amorphous indium gallium zinc oxide with an atomic ratio of In:Ga:Zn = 1:4:1, Zn atom (bonded to 4 O; 2.54 Å from the defect) at interstitial H (charge +1; as a hydroxyl; nearest metals Ga at 2.4 Å, Zn at 2.5 Å, In at 2.6 Å, In at 2.8 Å and Zn at 3.4 Å) by HSE06 on r2SCAN geometries (remark: such values missed their lab check; a learned potential made the glass) → ⁶⁷Zn quadrupolar coupling constant C_Q 25.7 MHz
amorphous indium gallium zinc oxide with an atomic ratio of In:Ga:Zn = 1:1:4, Zn atom (bonded to 4 O; 3.37 Å from the defect) at an O vacancy (charge 0; the missing O was bonded to 3 Zn; nearest metals Zn at 1.6 Å, Zn at 1.7 Å, Zn at 2.1 Å, Zn at 3.0 Å and Zn at 3.0 Å) by LAK on r2SCAN geometries (remark: such values missed their lab check; a learned potential made the glass) → ⁶⁷Zn quadrupolar coupling constant C_Q -16.3 MHz
amorphous Ga-Zn oxide (Ga:Zn = 1:2), Zn atom (bonded to 4 O; 3.92 Å from the defect) at an O vacancy with one H 4.0 Å away (charge -1; as H on metal; the missing O was bonded to 1 Ga and 2 Zn; the metals nearest to the vacant site are Zn at 1.4 Å, Zn at 1.7 Å, Ga at 2.1 Å, Ga at 3.1 Å and Zn at 3.2 Å) by LAK on r2SCAN geometries (remark: such values missed their lab check; a learned potential made the glass; metals trap two of the electrons, and in HSE06 such forms are almost never as stable as charge +1; the sign means little, as η is near 1) → ⁶⁷Zn quadrupolar coupling constant C_Q 20.0 MHz
amorphous indium gallium zinc oxide with an atomic ratio of In:Ga:Zn = 5:1:6, Zn atom (bonded to 5 O; to 6 O without the defect; 2.72 Å from the defect) at an O vacancy with one H 2.6 Å away (charge -1; as H on metal; the missing O was bonded to 2 In and 2 Zn; the metals nearest to the vacant site are In at 1.6 Å, In at 1.9 Å, Zn at 2.6 Å, Zn at 2.7 Å and Zn at 2.9 Å) by LAK on r2SCAN geometries (remark: such values missed their lab check; a learned potential made the glass; it may ionize in a larger cell; metals trap two of the electrons, and in HSE06 such forms are almost never as stable as charge +1) → ⁶⁷Zn quadrupolar coupling constant C_Q -23.9 MHz